the Sc-Au-Zn compound Sc3Au2Zn [P4/mmm, tetragonal] was studied in AM05, where its near-Fermi-level density of states (DOS, window half-width ≈ 0.2 eV) equals 0.795 states/eV per atom. Within rVV10, GaSb3STe5 [R3m] is found to have a near-Fermi-level density of states (DOS, window half-width ≈ 0.2 eV) of 0.162 states/eV per atom. Within LAK, Ba3AlO (barium aluminum oxide) [Pm-3m, cubic] is found to have a near-Fermi-level density of states (DOS, window half-width ≈ 0.2 eV) of 0.996 states/eV per atom. Within r²SCAN0, disilver trioxide [Fdd2, orthorhombic] ((100) biaxial strain, ε = -3%) is found to have a computed min. direct gap of 3.101 eV, an energy relative to the unstrained structure of 14.88 meV/atom and a mean in-plane stress σ∥ (positive = tensile) of -6.695 GPa. MgSnPbAs2 [Cm] was studied in HSE, where its near-Fermi-level density of states (DOS, window half-width ≈ 0.4 eV) equals 0.198 states/eV per atom and its energy relative to the composition-weighted average of MgSn2As2 and MgPb2As2 in their R-3m forms equals 3.335 meV/atom. Within r²SCAN, NbTiVSi6 (niobium titanium vanadium silicide) [Fmm2, orthorhombic] is found to have an E_form of -0.36 eV/atom. In4Sn4Bi3Sb [P-43m] was studied in HSE (remark: doubtful: the cell and its end members may not have kept one structure), where its energy relative to the composition-weighted average of InSnBi and InSnSb in their F-43m forms equals -0.277 meV/atom. ZnHfN2 (zinc hafnium nitride) [I-42d, tetragonal] was studied in LDA, where its average electron effective mass equals 0.61 m_0. Within MACE-MPA-0+D3(BJ) (machine-learned potential), Cs2LiIrO6 [Fm-3m] is found to have an E_form of -1.21 eV/atom. Sc4Ru [I4/m] was studied in WC, where its computed band gap equals 0.00 eV. Ti6C (titanium carbide) [Cmmm, orthorhombic] (at the lattice parameters of Ti6O) was studied in revTPSS, where its computed band gap equals 0.00 eV. Within r²SCAN+SOC, Na4RaP2 (sodium radium phosphide) [R-3m, rhombohedral] is found to have a V/N of 26.2 Å³/atom. Within TM, BaZn2GaSi (barium zinc gallium silicide) [I4mm, tetragonal] (remark: doubtful: the cell isn't fully relaxed) is found to have an E_form of -0.35 eV/atom. Within LDA, FeHfSb2 [P-3m1] is found to have a near-Fermi-level density of states (DOS, window half-width ≈ 0.4 eV) of 0.668 states/eV per atom. Within r²SCAN, the Ba-La-Zn-In compound BaLaZn3In [P3m1, trigonal] (remark: without LO-TO splitting) is found to have a highest-frequency Γ mode without LO–TO splitting of 166 cm-1. FrInTe2 (francium indium telluride) [P6_3/mmc, hexagonal] (at the lattice parameters of FrLuTe2) was studied in GGA-PBEsol, where its lowest zone-center optical phonon frequency (negative if imaginary) equals 24.25 cm-1. KSrRhH6 (potassium strontium rhodium hydride) [F-43m, cubic] was studied in GGA-PBEsol (remark: without LO-TO splitting), where its highest-frequency Γ mode without LO–TO splitting equals 1882 cm-1. Within HSE, the Sc-Cd-Ga compound Sc2CdGa [Fm-3m, cubic] (at the lattice parameters of Sc2ZnGa) is found to have a lowest zone-center optical phonon frequency (negative if imaginary) of 151.3 cm-1. Within r²SCAN, InFeB2O6 [R-3] (-1% uniaxial strain along [11-20]) (remark: not the ground state) is found to have a V/N of 9.7 Å³/atom. AgAlSe2O8 [C2/m, monoclinic] was studied in GAM, where its computed band gap equals 2.26 eV. TiPtS2Se2 [P-3m1, trigonal] (under 6 GPa pressure) was studied in GFN1-xTB (tight binding) (remark: doubtful: it relaxed to a cell whose proportions differ from the given one's by over 8%), where its near-Fermi-level density of states (DOS, window half-width ≈ 0.2 eV) equals 1.184 states/eV per atom. Within r²SCAN, Li2GeSe2Te [Imm2, orthorhombic] ((001) biaxial strain, ε = +1.5%) is found to have a longest center-to-vertex distance in the Te coordination polyhedron of 2.873 Å and a (001) out-of-plane strain of -1.774 %. CrAs2 [C2/m] (+4.5% uniaxial strain along [001]) was studied in PET-OMat-S (machine-learned potential) (remark: without LO-TO splitting), where its highest-frequency Γ mode without LO–TO splitting equals 327 cm-1. the Ba-Ag-Au-Ga compound BaAgAu2Ga [I-4m2, tetragonal] was studied in AM05, where its E_form equals -0.40 eV/atom.